First-principles data

Within optB86b-vdW, an antiparallel bilayer of GaSe-type GaTe in AbbA CbbC stacking (sites lettered from the bottom, anions in capitals) (remark: not checked against measurements) is found to have an interlayer shear phonon frequency with the layers treated as rigid of 13.6 cm-1 and a rigid-layer compressional mode frequency of 20.3 cm-1.